First-principles data

* tellurium (Te) (Cmmm): PBE+D3 density of states within about 0.4 eV of the Fermi level 0.590 states/eV per atom, energy relative to the P3121 structure 27.05 meV/atom
* divanadium nitride (V2N) (P42/mnm): DFT (PBE) resistivity times mean free path, ρλ (along c) 8.574 10⁻¹⁶ Ω m²
* Ti3CN2 (Immm): LAK calculated band gap 0.00 eV
* Mg3ZnO4 (Pmm2): HSE06@PBE calculated smallest direct gap 4.481 eV
* FePtNi2 (R-3m): SevenNet-0 (machine-learned potential) elastic constant C44 53.24 GPa, Poisson's ratio (Hill average) 0.372, longitudinal speed of sound in a polycrystal 5.134 km/s, transverse speed of sound in a polycrystal 2.320 km/s, elastic Debye temperature 336.1 K
* PdPtNi6Si8 (Pm): DFT (PBEsol) formation energy -0.60 eV/atom
* ScNi3 (Pm-3m), in the ScPd3 lattice: DFT (LDA) density of states within about 0.2 eV of the Fermi level 1.397 states/eV per atom, mean Fermi velocity 1.715 10⁵ m/s, spin polarisation near the Fermi level -31.94 %, largest spin moment on one atom 0.155 μB
* Fe6Co6PtNi (P4mm), -0.5% biaxial strain parallel to (100): DFT (r2SCAN) density of states within about 0.4 eV of the Fermi level 0.542 states/eV per atom, spin polarisation near the Fermi level -51.45 %, largest spin moment on one atom 3.113 μB